## MnPtSe₂S₂ (P2/m)
MACE-MPA-0 (machine-learned potential) results
remark: not the ground state; doubtful: it includes the strain energy of another functional's geometry
mixing energy relative to MnPtSe₄ and MnPtS₄ in the P2/m structure: 4.811 meV per atom